First-principles data

* carbon dangling bond (three silicon neighbors) with added hydrogen near the interface between SiO2 and the polar faces of 4H-SiC (model 3), d = 0.9 Å into 4H-SiC, interface 2: SiO2/C-face 4H-SiC(000-1): HISS (remark: one site in one model; a lower structure may be missing; the same calculation in HSE06 missed its lab check) binding energy with respect to atomic H (positive = exothermic binding), q = 0 → 0 4.40 eV, H binding energy E_b (vs. free atom, positive = bound, E_F at the 4H-SiC VBM) 4.40 eV, binding energy relative to an isolated H atom with the Fermi level at midgap of 4H-SiC (positive = bound) 4.40 eV, hydrogen binding energy referenced to the isolated atom in the n-type limit (Fermi energy at the CBM of 4H-SiC, positive if favorable) 2.94 eV
* defect complex of Si_Ga and H near the interface of amorphous Al2O3 on amorphous InGa3Zn2O8, 2.0 Å deep in a-InGa3Zn2O8, measured from interface 1: HSE (remark: one site in one model; the passivant doesn't stay bonded at the defect; its depth differs with its charge; not checked against measurements) binding energy of H relative to a free H atom (positive if bound), Fermi level at the VBM of amorphous InGa3Zn2O8 5.39 eV, H binding energy with E_F at midgap of a-InGa3Zn2O8 (free-atom reference, positive = bound) 3.96 eV, energy required to remove the H atom to a free atom, with the Fermi level at the CBM of amorphous InGa3Zn2O8 2.53 eV
* V_Zn–H complex near the a-HfO2/a-InGaZn4O7 interface, 2.2 Å deep in a-InGaZn4O7, measured from interface 1: HSE (remark: one site in one model; the defect moves or rebonds away from this site; includes a wider rearrangement of the stack; the passivant doesn't stay bonded at the defect; not checked against measurements) binding energy with respect to atomic H (positive = exothermic binding), q = +2 → +2 4.39 eV, binding energy with respect to atomic H (positive = exothermic binding), q = +1 → +1 4.32 eV, binding energy of H relative to a free H atom (positive if bound), Fermi level at the VBM of amorphous InGaZn4O7 5.36 eV, H binding energy with E_F at midgap of a-InGaZn4O7 (free-atom reference, positive = bound) 4.39 eV
* an O vacancy with added H near the interface of amorphous HfO2 on amorphous In2O3, 0.6 Å into the amorphous In2O3 from interface 1: HSE (remark: one site in one model; a lower structure may be missing; the passivant doesn't stay bonded at the defect; not checked against measurements) binding energy with respect to atomic H (positive = exothermic binding), q = +2 → +2 2.89 eV
* an O vacancy with added H near the interface of amorphous SiO2 on amorphous InGaZnO4, 0.8 Å into the amorphous InGaZnO4 from interface 1: HSE (remark: one site in one model; a lower structure may be missing; the passivant doesn't stay bonded at the defect; includes a wider rearrangement of the stack; not checked against measurements) binding energy of H relative to a free H atom (positive if bound), Fermi level at the VBM of amorphous InGaZnO4 5.74 eV, H binding energy with E_F at midgap of a-InGaZnO4 (free-atom reference, positive = bound) 4.43 eV, energy required to remove the H atom to a free atom, with the Fermi level at the CBM of amorphous InGaZnO4 3.12 eV
* N on Si's site with added H near the interface of pseudomorphic Si0.75Ge0.25 on Si(001), in the silicon, 3.7 Å away from interface 1: HISS (remark: one site in one model; not checked against measurements) binding energy with respect to atomic H (positive = exothermic binding), q = 0 → 0 3.01 eV, binding energy with respect to free atomic hydrogen (positive if favorable) for a Fermi level at the Si0.75Ge0.25 valence band edge 2.82 eV, energy cost of removing the bound H as a free atom with E_F at mid-gap of Si0.75Ge0.25 3.01 eV, BE w.r.t. free H atom (positive = bound, E_F at Si0.75Ge0.25 CB edge) 2.75 eV
* Si dangling bond (backed by two N and one O) with added H near the interface of SiO2 on Si3N4, 0.7 Å deep in a-Si3N4, measured from interface 2: HISS (remark: one site in one model; a lower structure may be missing; not checked against measurements) binding energy with respect to atomic H (positive = exothermic binding), q = 0 → 0 4.11 eV, H binding energy with E_F at midgap of a-Si3N4 (free-atom reference, positive = bound) 4.11 eV, energy required to remove the H atom to a free atom, with the Fermi level at the CBM of amorphous Si3N4 1.86 eV
* defect complex of Ge_In and H near the interface of amorphous HfO2 on amorphous In3GaZn2O8, 3.3 Å deep in a-In3GaZn2O8, measured from interface 1: HISS (remark: one site in one model; its depth differs with its charge; not checked against measurements) binding energy of H relative to a free H atom (positive if bound), Fermi level at the VBM of amorphous In3GaZn2O8 5.25 eV, H binding energy with E_F at midgap of a-In3GaZn2O8 (free-atom reference, positive = bound) 3.65 eV
* As on Ga's site with added H near the interface of Al2O3 on As-terminated In0.5Ga0.5As(001), depth 8.3 Å in the In0.5Ga0.5As, upper As-terminated (001) face against Al2O3, interface 1: HISS (remark: one site in one model; the passivant doesn't stay bonded at the defect; not checked against measurements) binding energy with respect to atomic H (positive = exothermic binding), q = +1 → +1 2.18 eV, binding energy with respect to free atomic hydrogen (positive if favorable) for a Fermi level at the In0.5Ga0.5As valence band edge 1.80 eV, energy cost of removing the bound H as a free atom with E_F at mid-gap of In0.5Ga0.5As 2.18 eV, BE w.r.t. free H atom (positive = bound, E_F at In0.5Ga0.5As CB edge) 1.99 eV
* O-centered Hf₂O dangling bond near the monolayer WSe2–amorphous HfO2 interface after H addition, 1.1 Å deep in a-HfO2, measured from interface 1: HSE06+D3(BJ) (remark: one site in one model; a lower structure may be missing; not checked against measurements) binding energy (positive if bound) relative to a free H atom (Fermi level at the VBM of monolayer WSe2) 3.95 eV, binding energy (positive if bound) relative to a free H atom (Fermi level at mid-gap of monolayer WSe2) 3.08 eV, binding energy (positive if bound) relative to a free H atom (Fermi level at the CBM of monolayer WSe2) 2.21 eV
* an N dangling bond (backed by three Ga) with added H near the interface of Al2O3 on Al0.25Ga0.75N(0001), 1.2 Å into the Al0.25Ga0.75N from interface 2, the N face, (000-1), of Al0.25Ga0.75N against Al2O3: HSE (remark: one site in one model; a lower structure may be missing; not checked against measurements) binding energy with respect to atomic H (positive = exothermic binding), q = 0 → 0 4.82 eV, binding energy with respect to free atomic hydrogen (positive if favorable) for a Fermi level at the Al0.25Ga0.75N valence band edge 4.82 eV, energy cost of removing the bound H as a free atom with E_F at mid-gap of Al0.25Ga0.75N 4.49 eV, BE w.r.t. free H atom (positive = bound, E_F at Al0.25Ga0.75N CB edge) 2.63 eV
* an O vacancy with added H near the interface of amorphous Al2O3 on amorphous InGaZnO4, 2.5 Å into the amorphous InGaZnO4 from interface 2: HSE (remark: one site in one model; a nearby site is lower; a lower state of another sort isn't counted; a lower structure may be missing; the passivant doesn't stay bonded at the defect; includes a wider rearrangement of the stack; its depth differs with its charge; not checked against measurements) binding energy of H relative to a free H atom (positive if bound), Fermi level at the VBM of amorphous InGaZnO4 6.33 eV, H binding energy with E_F at midgap of a-InGaZnO4 (free-atom reference, positive = bound) 5.02 eV
* Si dangling bond (backed by three O) with added H near the interface of SiO2 on Si(001) (model 2), 2.6 Å deep in a-SiO2, measured from interface 1: r²SCAN (remark: one site in one model; a lower structure may be missing; the same calculation in HSE06 missed its lab check) binding energy with respect to atomic H (positive = exothermic binding), q = 0 → 0 4.26 eV, energy required to remove H as a free atom with E_F at the top of the Si valence band 4.26 eV, energy required to remove H as a free atom with E_F at the center of the Si bandgap 4.26 eV, energy required to remove H as a free atom with E_F at the bottom of the Si conduction band 4.26 eV
* V_O with added H near the a-HfO2/a-InGaZnO4 interface, 1.1 Å deep in a-HfO2, measured from interface 1: HSE (remark: one site in one model; includes a wider rearrangement of the stack; not checked against measurements) binding energy with respect to atomic H (positive = exothermic binding), q = +1 → +1 4.23 eV
* V_O with added H near the a-Al2O3/a-InGaZn4O7 interface, 1.0 Å deep in a-InGaZn4O7, measured from interface 1: HSE (remark: one site in one model; a lower structure may be missing; the passivant doesn't stay bonded at the defect; includes a wider rearrangement of the stack; its depth differs with its charge; not checked against measurements) binding energy of H relative to a free H atom (positive if bound), Fermi level at the VBM of amorphous InGaZn4O7 4.70 eV, H binding energy with E_F at midgap of a-InGaZn4O7 (free-atom reference, positive = bound) 3.46 eV
* Si dangling bond (back-bonded to one Ge, one O and one Si) with added H near the interface between HfO2/SiO2 and Si0.5Ge0.5(001) strained to the Si lattice, 0.6 Å deep in Si0.5Ge0.5, from interface 1 at its top (001) face bordering SiO2: HSE (remark: one site in one model; a lower structure may be missing; this method missed its lab check) binding energy with respect to atomic H (positive = exothermic binding), q = 0 → 0 3.52 eV, binding energy with respect to free atomic hydrogen (positive if favorable) for a Fermi level at the Si0.5Ge0.5 valence band edge 3.52 eV, energy cost of removing the bound H as a free atom with E_F at mid-gap of Si0.5Ge0.5 3.52 eV, BE w.r.t. free H atom (positive = bound, E_F at Si0.5Ge0.5 CB edge) 3.52 eV
* N DB (two Si backbonds) + H near the Si4O5N2/Si(001) interface, 3.7 Å deep in a-Si4O5N2, measured from interface 2: HISS (remark: one site in one model; a lower structure may be missing; not checked against measurements) binding energy with respect to atomic H (positive = exothermic binding), q = 0 → 0 5.19 eV, energy required to remove H as a free atom with E_F at the top of the Si valence band 5.19 eV, energy required to remove H as a free atom with E_F at the center of the Si bandgap 4.74 eV, energy required to remove H as a free atom with E_F at the bottom of the Si conduction band 4.04 eV
* an O vacancy with added H near the interface of amorphous Al2O3 on amorphous In3GaZn2O8, 0.6 Å into the amorphous In3GaZn2O8 from interface 2: HSE (remark: one site in one model; a lower structure may be missing; the passivant doesn't stay bonded at the defect; not checked against measurements) binding energy of H relative to a free H atom (positive if bound), Fermi level at the VBM of amorphous In3GaZn2O8 4.77 eV, H binding energy with E_F at midgap of a-In3GaZn2O8 (free-atom reference, positive = bound) 3.64 eV
* Ga dangling bond (backed by two Sb and one O) with added H near the interface of Al2O3 on Ga-terminated GaSb(001), interface 1 (cation-terminated upper (001) face of GaSb under Al2O3), 0.0 Å into GaSb: HISS (remark: one site in one model; a lower structure may be missing; not checked against measurements) binding energy with respect to atomic H (positive = exothermic binding), q = 0 → 0 3.04 eV, binding energy with respect to free atomic hydrogen (positive if favorable) for a Fermi level at the GaSb valence band edge 2.38 eV, energy cost of removing the bound H as a free atom with E_F at mid-gap of GaSb 2.82 eV, BE w.r.t. free H atom (positive = bound, E_F at GaSb CB edge) 2.63 eV
* defect complex of W_Ga and H near the interface of amorphous HfO2 on amorphous InGa3Zn2O8, 5.8 Å deep in a-InGa3Zn2O8, measured from interface 1: HSE (remark: one site in one model; includes a wider rearrangement of the stack; not checked against measurements) binding energy with respect to atomic H (positive = exothermic binding), q = +3 → +3 2.77 eV, binding energy of H relative to a free H atom (positive if bound), Fermi level at the VBM of amorphous InGa3Zn2O8 5.43 eV, H binding energy with E_F at midgap of a-InGa3Zn2O8 (free-atom reference, positive = bound) 4.00 eV, energy required to remove the H atom to a free atom, with the Fermi level at the CBM of amorphous InGa3Zn2O8 2.77 eV
* In dangling bond (backed by two P and one O) with added H near the interface of Al2O3 on In-terminated InP(001), interface 1 (cation-terminated upper (001) face of InP under Al2O3), 0.4 Å into InP: HSE (remark: one site in one model; includes a wider rearrangement of the stack; a lower structure may be missing; not checked against measurements) binding energy with respect to free atomic hydrogen (positive if favorable) for a Fermi level at the InP valence band edge 1.45 eV, energy cost of removing the bound H as a free atom with E_F at mid-gap of InP 2.11 eV
* near-interfacial Si DB (three back bonds to C) with added H in a stack of Al2O3 on (0001)-face 4H-SiC, d = 0.9 Å into 4H-SiC, interface 1: Al2O3/Si-face 4H-SiC(0001): HISS (remark: one site in one model; a lower structure may be missing; the same calculation in HSE06 missed its lab check) binding energy with respect to atomic H (positive = exothermic binding), q = 0 → 0 3.96 eV, H binding energy E_b (vs. free atom, positive = bound, E_F at the 4H-SiC VBM) 2.00 eV, binding energy relative to an isolated H atom with the Fermi level at midgap of 4H-SiC (positive = bound) 3.83 eV, hydrogen binding energy referenced to the isolated atom in the n-type limit (Fermi energy at the CBM of 4H-SiC, positive if favorable) 3.33 eV
* a Ga dangling bond (backed by three N) with added H near the interface of SiO2 on the polar faces of Al0.25Ga0.75N, 0.5 Å into the Al0.25Ga0.75N from interface 1, the metal face, (0001), of Al0.25Ga0.75N against SiO2: HSE (remark: one site in one model; a lower structure may be missing; the passivant doesn't stay bonded at the defect; the defect moves or rebonds away from this site; not checked against measurements) binding energy with respect to free atomic hydrogen (positive if favorable) for a Fermi level at the Al0.25Ga0.75N valence band edge 4.14 eV, energy cost of removing the bound H as a free atom with E_F at mid-gap of Al0.25Ga0.75N 2.28 eV
* P on Si's site with added H near the interface of HfO2/SiO2 on Si0.75Ge0.25(001) strained to Si, 3.1 Å deep in Si0.75Ge0.25, from interface 1 at its top (001) face bordering SiO2: HSE (remark: one site in one model; its depth differs with its charge; not checked against measurements) binding energy with respect to atomic H (positive = exothermic binding), q = +1 → +1 0.74 eV
* V_O with added H near the a-Al2O3/a-SiO2 interface, 0.6 Å deep in a-Al2O3, measured from interface 1: HSE (remark: one site in one model; includes a wider rearrangement of the stack; not checked against measurements) binding energy with respect to atomic H (positive = exothermic binding), q = +1 → +1 5.14 eV, H binding energy with E_F at midgap of a-Al2O3 (free-atom reference, positive = bound) 4.45 eV, energy required to remove the H atom to a free atom, with the Fermi level at the CBM of amorphous Al2O3 3.01 eV
* N DB (two Si backbonds) + H near the Si2N2O/Si(001) interface, 4.7 Å deep in a-Si2N2O, measured from interface 2: HSE (remark: one site in one model; a lower structure may be missing; not checked against measurements) binding energy with respect to atomic H (positive = exothermic binding), q = 0 → 0 5.13 eV, energy required to remove H as a free atom with E_F at the top of the Si valence band 4.79 eV, energy required to remove H as a free atom with E_F at the center of the Si bandgap 4.23 eV, energy required to remove H as a free atom with E_F at the bottom of the Si conduction band 3.67 eV
* V_O–H complex near the a-Al2O3/bixbyite In2O3(001) interface, in the bixbyite In2O3 region, d = 4.7 Å from interface 1: HISS (remark: one site in one model; the passivant doesn't stay bonded at the defect; not checked against measurements) binding energy with respect to atomic H (positive = exothermic binding), q = +2 → +2 1.65 eV
* V_O with added H near the a-HfO2/a-SiO2 interface, 1.2 Å deep in a-HfO2, measured from interface 1: HSE (remark: one site in one model; a nearby site is lower; a lower state of another sort isn't counted; a lower structure may be missing; the passivant doesn't stay bonded at the defect; not checked against measurements) binding energy with respect to atomic H (positive = exothermic binding), q = +2 → +2 1.23 eV
* N DB (two Si backbonds) + H near the Si3N4/Si(001) interface, 3.1 Å deep in a-Si3N4, measured from interface 1: HSE (remark: one site in one model; a lower structure may be missing; not checked against measurements) binding energy with respect to atomic H (positive = exothermic binding), q = 0 → 0 4.70 eV, energy required to remove H as a free atom with E_F at the top of the Si valence band 4.61 eV, energy required to remove H as a free atom with E_F at the center of the Si bandgap 4.05 eV, energy required to remove H as a free atom with E_F at the bottom of the Si conduction band 3.49 eV
* an O dangling bond (backed by two Al) with added H near the interface of amorphous Al2O3 on monolayer MoS2, 2.1 Å into the amorphous Al2O3 from interface 2: HSE06+D3(BJ) (remark: one site in one model; a lower structure may be missing; not checked against measurements) binding energy with respect to atomic H (positive = exothermic binding), q = 0 → 0 5.52 eV, binding energy (positive if bound) relative to a free H atom (Fermi level at the VBM of monolayer MoS2) 5.52 eV, binding energy (positive if bound) relative to a free H atom (Fermi level at mid-gap of monolayer MoS2) 4.68 eV, binding energy (positive if bound) relative to a free H atom (Fermi level at the CBM of monolayer MoS2) 3.62 eV
* Ge dangling bond (backed by three Si) with added H near the interface of SiO2 on relaxed Si0.75Ge0.25(001), d_int = 0.6 Å (in Si0.75Ge0.25, from interface #2): r²SCAN (remark: one site in one model; a lower structure may be missing; the same calculation in HSE06 missed its lab check) binding energy with respect to atomic H (positive = exothermic binding), q = 0 → 0 3.32 eV, binding energy with respect to free atomic hydrogen (positive if favorable) for a Fermi level at the Si0.75Ge0.25 valence band edge 3.32 eV, energy cost of removing the bound H as a free atom with E_F at mid-gap of Si0.75Ge0.25 3.05 eV, BE w.r.t. free H atom (positive = bound, E_F at Si0.75Ge0.25 CB edge) 2.72 eV